hydroxylated α-Al2O3(0001), with 15.3 bridging OH per nm², O atom (in CH3O3S, which has no bond to the surface; bonded to S; accepting an H bond from O; one of 2 alike) of reacted MeSO3H (split into CH3O3S (with no bond to the surface) and H (on O)), coverage 0.73 per nm² | PBEsol ΔSCF on r2SCAN+rVV10 geometries (remark: not checked against measurements; other products may be lower) | chemical shift ΔEb of the O 1s photoelectron line against S-bonded O in methanesulphonic acid vapour: -2.60 eV
bixbyite In2O3 in Ia-3, N on O's site next to a vacancy of O, charge +1, atom: O with 4 In at 2.14 to 2.28 Å, 2.7 Å from the defect | PBEsol ΔSCF on r2SCAN geometries (remark: such values missed their lab check) | O 1s core-level binding energy shift from the defect-free crystal: 0.73 eV
bilayer model 2 of a-HfO2 on top of a-SiO2, O atom (bonded to 4 Hf at 2.02 to 2.50 Å; 4.2 Å into the amorphous HfO2 from the interface) in a stack | r2SCAN ΔSCF on HSE06 geometries (remark: atoms' shifts narrowly missed their lab check; one small model of the interface) | ΔEB(O 1s) referenced to the average line position inside the a-HfO2 layer: 0.39 eV
amorphous InGaZnO4 of low density (4.75 g/cm³), O atom (of a hydroxyl; neighbours Zn at 1.95 Å (which has 3 O), In at 2.13 Å (4 O); H at 0.974 Å; 0.97 Å from the defect) at an O vacancy holding two H (charge +2; as one H on metal and a hydroxyl; the missing O was bonded to 2 In and 1 Ga; nearest metals Ga at 1.7 Å, In at 2.0 Å, In at 2.3 Å, In at 3.6 Å and Zn at 4.6 Å) | LAK ΔSCF on r2SCAN geometries (remark: a learned potential made the glass; without the cell's charged background, about 0.2 eV higher per unit of positive charge) | XPS chemical shift ΔEb of the O 1s level relative to its mean in the defect-free film: 1.80 eV
a-In–Ga–Zn–O with cation ratio In:Ga:Zn = 4:2:3, O atom (of a hydroxyl; neighbours In at 2.20 Å (which has 5 O), In at 2.25 Å (5 O); H at 0.972 Å; 0.97 Å from the defect) at an O vacancy holding two H (charge +2; as one H on metal and a hydroxyl; the missing O was bonded to 4 In; nearest metals In at 2.1 Å, In at 2.3 Å, In at 2.6 Å, In at 2.6 Å and In at 3.3 Å) | LAK ΔSCF on r2SCAN geometries (remark: a learned potential made the glass; without the cell's charged background, about 0.2 eV higher per unit of positive charge) | XPS chemical shift ΔEb of the O 1s level relative to its mean in the defect-free film: 1.87 eV
bilayer model 2 of a-SiO2 on top of a-InGaZnO4, O atom (bonded to 1 Si at 1.61 Å, 1 Zn at 1.96 Å and 1 In at 2.31 Å; 0.1 Å into the amorphous SiO2 from the interface) in a stack | r2SCAN ΔSCF on HSE06 geometries (remark: atoms' shifts narrowly missed their lab check; one small model of the interface; includes this model's interface dipole) | ΔEB(O 1s) referenced to the average line position inside the a-InGaZnO4 layer: 0.34 eV
clean Rh(111) surface, O atom (in O3Ru; bonded to Ru) of reacted RuO4 (split into O3Ru (on Rh) and O (on Rh)), coverage 1.01 per nm² | RPBE ΔSCF on r2SCAN+rVV10 geometries (remark: not checked against measurements; other products may be lower) | ΔBE(O 1s) vs. O bonded to Ru in RuO4(g) (adsorbate-free surface work function Φ added): -4.84 eV
clean Si(100)-p(2×2) surface with asymmetric dimers, O atom (bonded to H and C) of intact adsorbed hexafluoroacetylacetone (enol), coverage 0.85 per nm² | r2SCAN ΔSCF on r2SCAN+rVV10 geometries (remark: not checked against measurements) | core-level O 1s binding-energy shift (relative to O bonded to H and C in gaseous Hhfac): -2.52 eV | initial-state part of the O 1s shift (relative to O bonded to H and C in gaseous Hhfac): -0.93 eV | final-state (screening) part of the O 1s shift (relative to O bonded to H and C in gaseous Hhfac): -1.59 eV
amorphous Al2O3/amorphous InGaZn4O7 heterostructure, O atom (bonded to 2 Al at 1.84 to 1.94 Å and 2 Zn at 2.04 to 2.09 Å; 3.1 Å from the defect's centre; 0.1 Å into the amorphous Al2O3 from the interface) at C on O's site with added H (charge 0; spin moment 1 μB; 1.4 Å into the amorphous InGaZn4O7 from the interface) in a stack | r2SCAN ΔSCF on HSE06 geometries (remark: atoms' shifts narrowly missed their lab check; one small model of the interface; the mean of any spin-split line; includes a wider rearrangement of the stack; a lower structure may be missing) | defect-induced shift in the O 1s binding energy of the same atom: -0.08 eV
amorphous HfO2/amorphous In3GaZn2O8 heterostructure, O atom (bonded to 1 Zn at 1.94 Å and 2 Hf at 2.03 to 2.15 Å; 0.1 Å into the amorphous HfO2 from the interface) in a stack | PBEsol ΔSCF on HSE06 geometries (remark: atoms' shifts narrowly missed their lab check; one small model of the interface; includes this model's interface dipole) | ΔEB(O 1s) referenced to the average line position inside the a-In3GaZn2O8 layer: -0.15 eV | initial-state contribution to the O 1s core-level shift relative to the mean line inside the amorphous In3GaZn2O8: -0.24 eV | ΔBE(O 1s) from final-state screening (vs. a-In3GaZn2O8 interior average): 0.09 eV
a-In–Ga–Zn–O with cation ratio In:Ga:Zn = 5:1:6, O atom (neighbours Ga at 2.03 Å (which has 5 O), Zn at 2.07 Å (4 O), In at 2.13 Å (6 O), In at 2.25 Å (5 O); 2.52 Å from the defect) at an O vacancy holding two H (charge 0; as two H on metals; the missing O was bonded to 2 In and 1 Ga; nearest metals Ga at 1.8 Å, In at 2.1 Å, Zn at 3.0 Å, In at 3.2 Å and Zn at 3.4 Å) | r2SCAN ΔSCF (remark: not checked against measurements; a learned potential made the glass; includes a lasting rearrangement of the glass) | XPS chemical shift ΔEb of the O 1s level relative to its mean in the defect-free film: -0.47 eV
amorphous HfO2 with 6.7 OH groups/nm², O atom (bonded to C and Al, and to Hf of the surface) of intact adsorbed AlMe2(OiPr), coverage 0.84 per nm² | r2SCAN ΔSCF on r2SCAN+rVV10 geometries (remark: not checked against measurements; one small patch, and a learned potential made the glass) | O 1s binding energy shift relative to O bonded to C and Al in gas-phase AlMe2(OiPr): -0.91 eV | initial-state part of the O 1s shift (relative to O bonded to C and Al in gaseous AlMe2(OiPr)): 0.40 eV | final-state (screening) part of the O 1s shift (relative to O bonded to C and Al in gaseous AlMe2(OiPr)): -1.31 eV
Ru(0001), with a full layer of H in fcc hollows, O atom (in C2H2F3O2; bonded to C, and to 3 Ru of the surface) of reacted CF3COOH (turned into C2H2F3O2 (with H from the slab, on Ru)), coverage 0.99 per nm² | r2SCAN ΔSCF on r2SCAN+rVV10 geometries (remark: not checked against measurements; other products may be lower) | ΔBE(O 1s) vs. O bonded to C in CF3COOH(g) (adsorbate-free surface work function Φ added): -3.14 eV | O 1s binding-energy shift excluding final-state relaxation, relative to O bound to C in gaseous CF3COOH and aligned to the vacuum level by adding the adsorbate-free work function: 1.00 eV | final-state term of ΔBE(O 1s) vs. O bonded to C in gas-phase CF3COOH, after adding the work function Φ of the adsorbate-free surface: -4.14 eV
alpha-quartz silica, Y replacing Si (Y_Si), charge -1, atom: O with 1 Si at 1.57 Å and 1 Y at 2.09 Å, 2.1 Å from the defect | PBEsol ΔSCF on r2SCAN geometries (remark: such values missed their lab check) | O 1s core-level binding energy shift from the defect-free crystal: -2.82 eV
amorphous In-Ga-Zn oxide (In:Ga:Zn = 3:1:2), O atom (neighbours Zn at 1.96 Å (which has 5 O), In at 2.05 Å (5 O), In at 2.07 Å (5 O)), defect-free, quenched sample 4 | r2SCAN ΔSCF (remark: not checked against measurements; a learned potential made the glass) | XPS chemical shift ΔEb of the O 1s level relative to its mean in the defect-free film: -0.79 eV
a-In–Ga–Zn–O with cation ratio In:Ga:Zn = 1:2:1, O atom (neighbours Ga at 1.92 Å (which has 4 O), Zn at 1.99 Å (4 O), Ga at 2.06 Å (3 O), In at 2.39 Å (6 O); 3.6 Å from the defect) at an O vacancy (charge 0; the missing O was bonded to 3 Ga; nearest metals Ga at 1.6 Å, Ga at 1.8 Å, Ga at 2.4 Å, Zn at 2.7 Å and Ga at 3.5 Å) | HSE06 ΔSCF on r2SCAN geometries (remark: not checked against measurements; a learned potential made the glass) | XPS chemical shift ΔEb of the O 1s level relative to its mean in the defect-free film: 0.59 eV